compound, space group, case, theory, G0W0 electron effective mass along the lightest direction [m₀], assured electron DOS mass mde from one-shot GW [m₀], n-type Fermi surface complexity factor Nv*K* from G0W0, assured electron complexity factor (G0W0)
F6KNb, P4_2/mcm, "start: r²SCAN, carriers: electrons", G₀W₀@r2SCAN, 43.33, 11.25, 0.6, 0.6